Simulation summary

At the RPBE level, ordered B-for-Ga substitution (1 per 8 Ga sites) in As1 Ga1 in No. 216 (electrically neutral F-43m cell of Ga7BAs8, tensile test along [111], fully relaxed apart from the imposed strain) shows a tensile Cauchy stress σ at a strain of 8.4% of 7.12 GPa, a tensile Cauchy stress σ at a strain of 8.8% of 6.68 GPa and a tensile Cauchy stress σ at a strain of 10% of 6.51 GPa.
According to DFT (r2SCAN), C1 Si1 in No. 186 (polytype 4H, tensile axis [2-1-13], other σij = 0) has a tensile Cauchy stress σ at a strain of 15% of 49.5 GPa, a tensile Cauchy stress σ at a strain of 16.5% of 50.1 GPa, a tensile Cauchy stress σ at a strain of 17.5% of 49.9 GPa, a tensile Cauchy stress σ at a strain of 18.8% of 48.5 GPa and a tensile Cauchy stress σ at a strain of 20% of 45.1 GPa.
At the RPBE level, Rh in No. 225 (stretched along [111] with all other stress components relaxed to a constant 2 GPa hydrostatic tension, stress and strain in excess of their hydrostatic values) (remark: past the first instability in r2SCAN) shows a tensile Cauchy stress σ at a strain of 25% of 31.6 GPa.
At the DFT (PBEsol) level, W in No. 229 (uniaxial strain ⊥ (111), zero transverse strain) shows a tensile Cauchy stress σ at a strain of 1.2% of 5.93 GPa, a tensile Cauchy stress σ at a strain of 3% of 13.8 GPa, a tensile Cauchy stress σ at a strain of 6% of 24.4 GPa, a tensile Cauchy stress σ at a strain of 9% of 32.7 GPa, a tensile Cauchy stress σ at a strain of 12% of 38.7 GPa and a tensile Cauchy stress σ at a strain of 15% of 43.1 GPa.